Crystal & Symmetry & System & Functional & Remark & (3+/−) thermodynamic transition level above the valence band edge [eV] & (3+/−) thermodynamic transition level below the conduction band edge [eV] & (−/5−) thermodynamic transition level above the valence band edge [eV] & (−/5−) thermodynamic transition level below the conduction band edge [eV] \\
\hline
TaVO$_5$ & P2$_1$/c, No. 14 & vacant Ta site (Va$_{\mathrm{Ta}}$), 4e Wyckoff site, (x, y, z) = (0.44, 0.75, 0.8) & DFT-HSE06 & further charges may be stable & 1.46 & 2.14 & 2.47 & 1.14 \\